Q: What does DFT-HSE06 give for the point defect Co_Al in wurtzite aluminum nitride (No. 186) (charge -2, spin 1, about C1 symmetry, nucleus: N with 3 Al at 1.81 Å and 1 Co at 2.14 Å, 2.14 Å from the atom with the most spin)?
A: The isotropic ¹⁴N hyperfine coupling a is 2.35 MHz, the axial ¹⁴N hyperfine coupling b (A∥ = a + 2b) is 0.59 MHz, the quadrupole coupling eQVzz/h of ¹⁴N is 0.39 MHz, the field-gradient asymmetry η is 0.17, the net spin on the atom (in its Voronoi cell) is 0.002 electrons and the net s spin on the atom (in its PAW sphere) is 0.001 electrons.

Task: estimate the PBE0-D3(BJ)/SMD//B3LYP-D4 result for aqueous Ge-O scission with HF as the etching species (GeH(SiH3)2-OH cluster for SiGe) (3 further explicit waters, etchant at 1 mol/L, an alternative to the lowest path found, direct path with no adduct) (remark: this method missed its lab check).
Answer: Gibbs energy barrier at 25 °C (largest rise from the reactants or any minimum reached first) 66.2 kJ/mol

Q: What does DD-r2SCAN give for the point defect V_Ti in tetragonal strontium titanate (net spin 0 μB at charge 0 and 1 μB at charge -1, in a metastable form at charge 0) (remark: a lower electronic state was found; one charge is never the lowest (negative U); one charge would lose its carrier to a band; depends on the cell's size; the host itself traps this carrier about as well; may include a distortion of the host itself)?
A: The transition level above valence band (0/-1) is -0.06 eV and the transition level below conduction band (0/-1) is 3.81 eV.

Task: estimate the r2SCAN on HSE06 geometries result for the Y_Zr–C_O complex in monoclinic zirconia (charge +2, spin 1/2, on the O site with 3 Zr at a mean 2.09 Å, about C1 symmetry, nucleus: Zr with 6 O at 2.04 to 2.32 Å and 1 C at 2.54 Å, 2.54 Å from the atom with the most spin) (remark: the isotropic part is numerically unsure by about 3 MHz; the isotropic part lacks core polarization; in a test radical the isotropic part was over 25% off the all-electron value).
Answer: isotropic ⁹¹Zr hyperfine coupling a -36.0 MHz

Q: What does r2SCAN+rVV10//rev-vdW-DF2 give for the dissociation of adsorbed H2O2 into OOH* and H* on Ir(111) bearing 1.9 hexafluoroacetylacetonate per nm² (1.61 nm² cell, hfac: hexafluoroacetylacetonate) (remark: the same calculation in rev-vdW-DF2 missed its lab check on clean surfaces' barriers; the barrier may be far too high, as the path may not begin at the reactant's lowest pose; only an estimate, as no saddle converged; a reactant or product has no intact minimum; the clean surface's cell may differ in width; further bonds break past the saddle)?
A: The energy of the transition state less that on the clean surface, both relative to the gas is -0.23 eV.

Task: estimate the DFT-PBEsol result for Ru48W12N40 with an amorphous structure (melt-quenched) (remark: a learned potential made the glass).
Answer: shortest distance from W to the nearest W 2.78 Å, shortest distance from W to the nearest N 1.84 Å, shortest distance from W to the nearest Ru 2.47 Å, shortest distance from N to the nearest N 2.42 Å, shortest distance from N to the nearest Ru 1.86 Å and shortest distance from Ru to the nearest Ru 2.35 Å

Task: estimate the r2SCAN+rVV10 result for polar o-ZrO2 co-doped on the cation sublattice with Si (3.12%) and Ti (3.12%) (stress-free, one quasi-random Zr30SiTiO64 cell) (remark: the polar phase is strongly distorted; linear only in small fields).
Answer: mean static permittivity (at fixed strain) 43.2, static permittivity along the long axis a (at fixed strain) 20.1, static permittivity along b (at fixed strain) 35.0 and static permittivity along the polar axis c (at fixed strain) 74.6

Task: estimate the DFT-r2SCAN result for the V_Zr–Nb_Zr complex in cubic zirconium nitride (in the lowest form on its migration path) (remark: a rival form or path lies close; not checked against measurements).
Answer: lowest principal value of the elastic dipole (positive if it expands the crystal) -9.8 eV, middle principal value of the elastic dipole (positive if it expands the crystal) -9.2 eV and highest principal value of the elastic dipole (positive if it expands the crystal) -9.2 eV

Task: estimate the DD-PBE0 on HSE06 geometries result for the Zn_Ga–Mn_Ga complex in alpha-gallium nitride (charge -1, spin 2, about Cs symmetry, nucleus: Ga with 4 N at 1.92 to 1.96 Å, 3.16 Å from the atom with the most spin, mean of 2 alike).
Answer: quadrupole coupling eQVzz/h of ⁶⁹Ga -10.6 MHz and net spin on the atom (in its Voronoi cell) 0.008 electrons

Q: What does DD-PBE0 on HSE06 geometries give for the point defect Ag_Hf in baddeleyite-type hafnium oxide (charge -2, spin 1/2, about C1 symmetry, nucleus: Ag with 4 O at 2.06 to 2.23 Å, part of the defect and with the most spin) (remark: transition-metal guests' couplings missed their lab check; the orbital term is left out, and may be large)?
A: The isotropic ¹⁰⁷Ag hyperfine coupling a is 115 MHz and the axial ¹⁰⁷Ag hyperfine coupling b (A∥ = a + 2b) is 35.2 MHz.

Q: What does r2SCAN on r2SCAN+rVV10 geometries give for a Hf atom (in C14H20HfO; bonded to O, H and 7 C, and to Mo of the surface) of reacted Hf(MeCp)2Me(OMe) (rearranged) on bare Mo(110) surface (coverage 0.65 per nm²) (remark: other products may be lower)?
A: The Bader charge of Hf (ground state) is 2.07 e, the Bader charge of Hf (with the core hole, counting its charge) is 1.75 e and the adsorbate's gain of Bader electrons with the core hole (which overstates the charge transfer) is 1.07.

Q: What does ωB97M-V/SMD//B3LYP-D4 with no outer waters give for the aqueous conversion of [Zr(HPO4)(OH)(H2O)4]⁺ (pentagonal bipyramidal, singlet, ligand bound by 2 phosphoryl O, protonated at phosphoryl O) to [Zr(HPO4)(OH)(H2O)5]⁺ (dodecahedral, singlet, ligand bound by 2 phosphoryl O, protonated at phosphoryl O) (balanced by liquid water; ligand, in any protonation state: phosphate) (remark: not checked against measurements)?
A: The standard Gibbs energy change at 25 °C is 18.0 kJ/mol.